Simulation summary

With r2SCAN, we obtain for interstitial Ni in CaF2 (Fm-3m) (in the lowest form on its migration path) (remark: a rival form or path lies close; not checked against measurements) a relaxation volume (charge +2, Fermi level at the valence band top) of 18.6 Å³ and a relaxation volume (charge +2, Fermi level at the conduction band bottom) of 40.1 Å³. With DD-r²SCAN, we obtain for the magnesium–tin complex (MgHf–SnHf) in monoclinic hafnia (lowest-energy configuration for each charge state) (remark: not checked against measurements) a relaxation volume (charge 0) of -0.4 Å³, a slope of the formation energy with tensile biaxial strain in the (001) plane (charge 0) of 50 meV/% and a slope of the formation energy with tensile strain under uniaxial stress along [100] (charge 0) of -20 meV/%. With r2SCAN, we obtain for Mg on Si's site next to Ti on Si's site in β-Si3N4 (P63/m) (in its lowest form at each charge) (remark: not checked against measurements) a relaxation volume (charge 0) of 13.7 Å³, a slope of the formation energy with tensile biaxial strain in the (001) plane (charge 0) of -505 meV/%, a slope of the formation energy with tensile strain under uniaxial stress along [100] (charge 0, minimum over orientations) of -246 meV/% and a slope of the formation energy with tensile strain under uniaxial stress along [100] (charge 0, maximum over orientations) of -91 meV/%. Calculations on boron hopping between interstitial positions in PtAl₂ (platinum dialuminide) (Fm-3m) (at the rate-limiting saddle point for three-dimensional migration, B adjacent to 2 Al and 2 Pt, while at equilibrium B replaces one Pt and pushes it off its site) with r2SCAN (remark: rough, from a coarse k-mesh) yield a relaxation volume of 13.3 Å³. With DD-r²SCAN, we obtain for the tin–vacancy complex (SnC–VC) in cubic diamond (carbon) (lowest-energy configuration for each charge state) a relaxation volume (charge -2, Fermi level at the valence band top) of 11.4 Å³, a relaxation volume (charge -2, Fermi level at the conduction band bottom) of 9.7 Å³, a slope of the formation energy with tensile biaxial strain in the (001) plane (charge -2, Fermi level at the valence band top) of -596 meV/%, a slope of the formation energy with tensile strain under uniaxial stress along [110] (charge -2, Fermi level at the valence band top, minimum over orientations) of -455 meV/% and a slope of the formation energy with tensile strain under uniaxial stress along [110] (charge -2, Fermi level at the valence band top, maximum over orientations) of -135 meV/%. With HSE06, we obtain for the fluorine–iron complex (FN–FeGa) in α-gallium nitride (lowest-energy configuration for each charge state) (remark: not checked against measurements) a relaxation volume (charge +1, Fermi level at the valence band top) of 7.9 Å³, a relaxation volume (charge +1, Fermi level at the conduction band bottom) of 14.0 Å³, a slope of the formation energy with tensile biaxial strain in the (001) plane (charge +1, Fermi level at the valence band top) of -186 meV/%, a slope of the formation energy with tensile strain under uniaxial stress along [100] (charge +1, Fermi level at the valence band top, minimum over orientations) of -67 meV/% and a slope of the formation energy with tensile strain under uniaxial stress along [100] (charge +1, Fermi level at the valence band top, maximum over orientations) of -56 meV/%. With r2SCAN, we obtain for the beryllium–fluorine complex (Be_Si–Fᵢ) in 4H-silicon carbide (P6₃mc) (lowest-energy configuration for each charge state) (remark: the pair may not be bound; not checked against measurements) a relaxation volume (charge -3, Fermi level at the valence band top) of 9.3 Å³, a relaxation volume (charge -3, Fermi level at the conduction band bottom) of 8.2 Å³, a slope of the formation energy with tensile biaxial strain in the (001) plane (charge -3, Fermi level at the valence band top) of -148 meV/%, a slope of the formation energy with tensile strain under uniaxial stress along [100] (charge -3, Fermi level at the valence band top, minimum over orientations) of -75 meV/% and a slope of the formation energy with tensile strain under uniaxial stress along [100] (charge -3, Fermi level at the valence band top, maximum over orientations) of -51 meV/%. Calculations on the iron–hydrogen complex (Fe_Ga–Hᵢ) in beta-gallium(III) oxide (lowest-energy configuration for each charge state) with HSE06 (remark: not checked against measurements) yield a relaxation volume (charge 0) of 6.3 Å³. Calculations on Si on As's site next to interstitial H in cubic BAs (F-43m) (in its lowest form at each charge) with DD-r²SCAN (remark: not checked against measurements) yield a relaxation volume (charge 0) of 4.6 Å³, a slope of the formation energy with tensile biaxial strain in the (001) plane (charge 0, minimum over orientations) of -68 meV/%, a slope of the formation energy with tensile biaxial strain in the (001) plane (charge 0, maximum over orientations) of -55 meV/%, a slope of the formation energy with tensile strain under uniaxial stress along [110] (charge 0, minimum over orientations) of -60 meV/% and a slope of the formation energy with tensile strain under uniaxial stress along [110] (charge 0, maximum over orientations) of -7 meV/%. Calculations on the carbon–potassium complex (C_Si–Kᵢ) in quartz (silica) (P3₂21) (lowest-energy configuration for each charge state) with r2SCAN (remark: depends on the cell's size; not checked against measurements) yield a relaxation volume (charge +1, Fermi level at the valence band top) of -0.8 Å³, a relaxation volume (charge +1, Fermi level at the conduction band bottom) of 14.1 Å³, a slope of the formation energy with tensile biaxial strain in the (001) plane (charge +1, Fermi level at the valence band top) of -37 meV/%, a slope of the formation energy with tensile strain under uniaxial stress along [100] (charge +1, Fermi level at the valence band top, minimum over orientations) of -71 meV/% and a slope of the formation energy with tensile strain under uniaxial stress along [100] (charge +1, Fermi level at the valence band top, maximum over orientations) of 31 meV/%. Calculations on hydrogen hopping between interstitial positions in Ta (tantalum) (P4₂/mnm) (highest-energy TS for 3D migration, H neighbors: 3 Ta) with r2SCAN (remark: rough, from a coarse k-mesh) yield a relaxation volume of 3.4 Å³. Calculations on vanadium (V, which isn't a vacancy) on Hf's site in HfSiO4 (I41/amd) (in its lowest form at each charge) with r2SCAN (remark: not checked against measurements) yield a relaxation volume (charge -1, Fermi level at the valence band top) of -1.9 Å³ and a relaxation volume (charge -1, Fermi level at the conduction band bottom) of -5.9 Å³.